First-principles data

OFR2 predicts that MgLa2Ag (Fm-3m) has a formation energy of -0.12 eV/atom.
DFT-HSE06 predicts that La2Rh3Au (R-3m) has a formation energy of -0.77 eV/atom.